formula	space group	theory	result
LaAg4Zn2	I4/mmm	r2SCAN meta-GGA	unscreened free-carrier plasma energy ħω_p 4.95 eV; minimum unscreened ħω_p over polarizations 4.76 eV; lowest volume plasmon energy E_p 10.14 eV; plasmonic quality factor −ε_1/ε_2 at 633 nm 0.40; α_s (opaque sample) 34 %; luminous transmittance of a 10 nm thick film 26 %
Sr2GaGeP	P2_1/m	r2SCAN+rVV10 shifted to the HSE06 gap	calculated offset of the absorption onset above the band gap 0.72 eV; lowest photon energy with direct absorption coefficient α_dir ≥ 10 μm⁻¹ 1.23 eV; direct absorption coefficient at 589 nm 41 per μm; ideal solar cell efficiency for a 0.5 μm thick absorber with direct absorption only 5.6 %
ScHf2Zr8	P-1	r2SCAN meta-GGA	average net Bader charge per Sc atom 1.19 e; average net Bader charge per Hf atom -0.89 e; average net Bader charge per Zr atom 0.07 e
Sm2InGe2	P4/mbm	r2SCAN meta-GGA	V_zz(In) -8.47 ×10²¹ V/m²; electric field gradient asymmetry η at the indium nucleus 0.00; magnitude of the In quadrupole coupling constant 158 MHz; highest NQR transition frequency for In 26.4 MHz; V_zz(Ge) -11.2 ×10²¹ V/m²; electric field gradient asymmetry η at the germanium nucleus 0.12
Sc3Au4In	P4/mmm	r2SCAN meta-GGA	DOS at the Fermi level 0.49 per eV per atom
SrMg(CO3)2	R-3	r2SCAN meta-GGA	formation energy from the elements -2.33 eV/atom
Ba2RuIrO6	R-3m	r2SCAN meta-GGA	energy above hull (E_hull) 7 meV/atom; atomization energy per atom 5.39 eV/atom; D_calc 8.01 g cm⁻³; ΔH_f (incl. SOC) -1.947 eV/atom
ordered Bi2Te1.5S1.5	R3m	r2SCAN+rVV10	in-plane (ab) hole effective mass 0.65 mₑ; hole eff. mass (c direction) 3.5 mₑ